DFT results

Na2CaV4O12 in P4/nbm
functional: DFT (r2SCAN)
average on-site force constant of Na: 45 N/m
average on-site force constant of Ca: 107 N/m
average on-site force constant of V: 778 N/m
average on-site force constant of O: 258 N/m

FeNbS5 in P21/m
functional: r2SCAN+rVV10
one-dimensional r.m.s. amplitude of vibration of iron atoms at 0 K: 0.049 Å
one-dimensional r.m.s. amplitude of vibration of niobium atoms at 0 K: 0.035 Å
one-dimensional r.m.s. amplitude of vibration of sulfur atoms at 0 K: 0.051 Å